First-principles data

ωB97M-V//r²SCAN+rVV10 predicts that bis(cyclopentadienyl)dimethylhafnium adsorbed on a-SiO2 with a surface OH coverage of 4.1 per nm² (in-plane cell area 1.45 nm²) (remark: not checked against measurements; one patch of a glass that a learned potential made; the slab has a lower form) has a molecular adsorption energy (negative if bound) of -1.30 eV.
r²SCAN+rVV10 predicts that MoCl5 adsorbed on a full inhibitor layer of butanoic acid (bound by nPrCOOH + NH2* → C4H7O2* + NH3; 4.3 per nm²), less one molecule per cell, on amorphous Si3N4 with 4.3 NH2 and 4.3 NH per nm² (1.16 nm² cell) (remark: not checked against measurements; one patch of a glass that a learned potential made; the slab has a lower form) has a molecular adsorption energy (negative if bound) of -1.01 eV.
optB88-vdW//r²SCAN+rVV10 predicts that tricarbonyl(trimethylenemethane)ruthenium adsorbed on a full inhibitor layer of aniline (bound by aniline → C6H6N* + ½ H2; 1.9 per nm²) on clean Ru(0001) (in-plane cell area 1.57 nm²) (remark: not checked against measurements) has a molecular adsorption energy (negative if bound) of -3.19 eV.
rev-vdW-DF2//r²SCAN+rVV10 predicts that MoO2Cl2 adsorbed on a full inhibitor layer of ethanol (bound by EtOH + OH* → C2H5O* + H2O; 5.4 per nm²), less one molecule per cell, on a-Al2O3 with a surface OH coverage of 7.2 per nm² (in-plane cell area 1.11 nm²) (remark: not checked against measurements; one patch of a glass that a learned potential made; the slab has a lower form) has a molecular adsorption energy (negative if bound) of -0.82 eV.